compound  space group  functional  magnetic moment per atom [μB/atom]
GeI₂Y₂  R-3m  HSE06+D3  0.00
As₂Lu₃Ru₃Si  P-62m  r²SCAN  0.00
Ag₂ClInS₂  Cmc2₁  r2SCAN+rVV10  0.00
magnesium antimonide  P-3m1  r2SCAN+rVV10  0.00
Li₂Sn₂Te₃  R-3m  r2SCAN+rVV10  0.00
PaO2(IO3)  Pna21  r²SCAN  0.00
calcite-type aluminum orthoborate  -  r²SCAN  0.00
AlC₂LiN₄  Pbcn  r2SCAN+D4  0.00
Li₂Na₄Te₅  Imm2  r²SCAN  0.00
Li2LaIn  Fm-3m  r²SCAN  0.00
HOV₂  R-3m  r²SCAN  0.00
Bi4GeTe6S  P-3m1  HSE06+D3  0.00
HO₃RbTe  P1  PBE0  0.00
Rh3Pt4Cu2  C2/m  r2SCAN+rVV10  0.11
MgPH  C2  r²SCAN  0.00
InLa₂Th  P4/mmm  PBEsol  0.00
F₅KLuNa  P-1  r2SCAN+rVV10  0.00
double perovskite Ba₂BiLuO₆  -  r²SCAN  0.00
AsBiSeTe₂  R3m  r2SCAN+rVV10  0.00
gamma-PdCl2  P21/c  HSE06+D3  0.00
ordered Ga₀.₅Al₀.₅Sb  P3m1  r2SCAN+rVV10  0.00
AlCdZr₃  Cmmm  r²SCAN  0.00
LiPtRhZr  F-43m  r²SCAN  0.00
LiScS2  R-3m  HSE06  0.00